Calculated properties

Q: What does RPBE give for IrCo [C2/m]?
A: The calculated E_gap is 0.00 eV.

Task: estimate the DFT (PBE) result for ordered Ge0.25Sn0.5Si0.25O2 [Pmmm].
Answer: atomic volume 10.7 Å³ per atom

Task: estimate the PBE+D3 result for ordered Cs1.5K0.5PbO3 [Pm] (remark: doubtful: it includes the strain energy of another functional's geometry).
Answer: formation energy per atom -1.27 eV atom⁻¹

Task: estimate the PBE+D3(BJ) result for Ca6SiGeO2 [Imm2] (remark: doubtful: it includes the strain energy of another functional's geometry).
Answer: formation energy per atom -1.61 eV atom⁻¹

Task: estimate the SevenNet-0 (machine-learned potential) result for Pb3Cd3Se2STe3 [Cm].
Answer: atomic volume 28.6 Å³ per atom

Task: estimate the SevenNet-l3i5 (machine-learned potential) result for ordered AgGa0.5Al0.5O2 [P-3m1].
Answer: atomic volume 12.0 Å³ per atom

Task: estimate the PBE+D3(BJ) result for an isolated sheet of Bi4Sb2Se3Te6 [Cm] (layer count 1).
Answer: formation energy per atom -0.17 eV atom⁻¹

Q: What does r2SCAN+D4 give for the point defect V_Li^× in LiGdSe2 [R-3m] (28-atom supercell, referenced to the pure elements) (remark: doubtful: it includes the strain energy of another functional's geometry)?
A: The energy of formation is 3.33 eV.

Q: What does MACE-MPA-0 (machine-learned potential) give for ordered Sc0.5In0.5N [I41/amd]?
A: The incompressibility is 183 GPa.

Q: What does MEAM (force field) give for a (10-10) slab of AlN (aluminium nitride) (d_slab = 16.2 Å)?
A: The E_surf is 1.61 J/m^2.

Task: estimate the DFT (PBE) result for a Li2CrO3(010) slab [Cc] (d_slab = 12.7 Å).
Answer: calculated E_gap 0.00 eV

Q: What does SCC-DFTB (tight binding) give for a (001) slab of Ag (metallic silver) (d_slab = 8.3 Å)?
A: The mean density of states in a window of roughly ±0.2 eV centred on EF is 0.279 states/eV per atom.

Measurements on SrTiO3 (Pm-3m) find an electron affinity of 3.9 eV.
Q: What does HSE03 give for the (100) surface of tetragonal SrTiO3 [I4/mcm] (5.6 Å film)?
A: The electron affinity χ is 1.90 eV.

Q: What does PBE+D3(BJ) give for ordered Sb2S1.5Te1.5 [Cm]?
A: The formation energy per atom is -0.24 eV atom⁻¹.

Q: What does PET-OMAD-S (machine-learned potential) give for a neutral N vacancy in VMoN2 [P-3m1] (36-atom cell, from the pure elements)?
A: The energy of formation is 2.49 eV.

Q: What does MACE-MPA-0 (machine-learned potential) give for TaWGe2Si2 [Cm]?
A: The formation energy per atom is -0.20 eV atom⁻¹.